First-principles data

Crystal	Space group	Method	Remark	ΔH_mix relative to CdHgSe2 (I-42d) and CdHgS2 (I-42d) [meV/atom]
Cd2Hg2SeS3	C2	TPSS	doubtful: it includes the strain energy of another functional's geometry	2.826
Cd2Hg2Se3S	C2	WC	doubtful: it includes the strain energy of another functional's geometry	2.425